{"formula": "the reactant complex of the gas-phase oxidative addition Rh(Me-amd)(CO)2 + HBr → RhH(Me-amd)Br(CO)2", "case": "singlet; Me-amd: N,N'-dimethylacetamidinate", "xc": "ωB97X-D3(BJ)", "bromine–hydrogen distance for the bond that the reaction cleaves [Å]": 1.48, "MBO of the Br–H bond that breaks in the reaction": 0.81, "Rh-Br bond distance (bond that forms during the reaction) [Å]": 3.48, "bond order (Mayer) of the Rh–Br bond formed on going from reactants to products": 0.13, "Rh-H bond distance (bond that forms during the reaction) [Å]": 2.03, "bond order (Mayer) of the Rh–H bond formed on going from reactants to products": 0.13}
{"formula": "homogeneous gas reaction SiH3N(CH3)2 + Br → SiH3N(CH2)(CH3) + HBr (abstraction by Br)", "xc": "ωB97X-D3(BJ)", "d(Br–H) of the new bond in the second product [Å]": 1.42, "second-product Mayer bond order for the newly created Br–H bond": 0.99, "Hirshfeld charge on Br in the second product [e]": -0.10}